Simulation summary

| Compound | Case | Functional | Remark | Result |
|---|---|---|---|---|
| V_O–H pair near the amorphous SiO2/β-Ga2O3(-201) heterointerface | 1.0 Å into the β-Ga2O3 from interface 1 | r2SCAN | one site in one model; one charge is only metastable; the same calculation in HSE06 missed its lab check | transition level above valence band of β-Ga2O3 (0/-1) 3.47 eV |
| W on Ga's site with added H near the interface of amorphous Al2O3 on β-Ga2O3(-201) | 2.3 Å into the β-Ga2O3 from interface 1 | HSE06 | one site in one model; one charge is only metastable; the passivant doesn't stay bonded at the defect; its depth differs with its charge; not checked against measurements | transition level above valence band of β-Ga2O3 (+2/+1) 4.32 eV; transition level above valence band of β-Ga2O3 (+2/0) 4.23 eV |